Calculated properties

* amorphous LaAlO3, reaction La-O + H2O → La-OH + H-O of one molecule with one La-O bond, at one 2.5 Å bond picked as typical, with the attacked La bonded to 8 O, and the leaving O to 1 Al and 3 La at angles of 92°, 98° and 104° to the bond, in the product: r2SCAN+rVV10 (remark: a learned potential made the glass; other bonds change too; the attacked bond doesn't fully break) Bader charge of the attacked La 2.14 e, Bader charge of the leaving O -1.46 e, Bader charge of the molecule's O -1.37 e, Bader charge of the transferred H 0.61 e